Computed values

Within r2SCAN+rVV10, Be-doped polar orthorhombic HfO₂ (Pca2₁) with Be on 3.12% of cation sites and charge-compensating vacancies on 1.56% of O sites ((111) film, +2% epitaxial strain, one Hf₃₁BeO₆₃ SQS supercell) is found to have an average anion off-centering along the polar direction, relative to the fluorite sites of 0.231 angstrom.
Within r2SCAN+rVV10, polar orthorhombic (Pca21) HfO2 with Ca on 6.25% of the cation sites and compensating vacancies on 3.12% of the O sites ((111) film at 0% biaxial strain, one quasi-random Hf30Ca2O62 cell) is found to have an average anion off-centering along the polar direction, relative to the fluorite sites of 0.266 angstrom.
Within r2SCAN+rVV10, La-doped polar orthorhombic Hf₀.₇₅Zr₀.₂₅O₂ (Pca2₁) with La on 6.25% of cation sites and charge-compensating vacancies on 1.56% of O sites (relaxed lattice parameters and positions (zero stress), one Hf₂₃Zr₇La₂O₆₃ SQS, no configurational averaging) is found to have an average anion off-centering along the polar direction, relative to the fluorite sites of 0.277 angstrom.
Within r2SCAN+rVV10, Sr-doped polar orthorhombic ZrO₂ (Pca2₁) with Sr on 6.25% of cation sites and charge-compensating vacancies on 3.12% of O sites ((111) film, 0% epitaxial strain, one Zr₃₀Sr₂O₆₂ SQS supercell) is found to have an average anion off-centering along the polar direction, relative to the fluorite sites of 0.275 angstrom and a mean in-plane stress (tensile positive) of -0.1 GPa.
Within r2SCAN+rVV10, Sr-doped polar orthorhombic Hf₀.₇₅Zr₀.₂₅O₂ (Pca2₁) with Sr on 3.12% of cation sites and charge-compensating vacancies on 1.56% of O sites (relaxed lattice parameters and positions (zero stress), one Hf₂₃Zr₈SrO₆₃ SQS, no configurational averaging) is found to have an average anion off-centering along the polar direction, relative to the fluorite sites of 0.282 angstrom.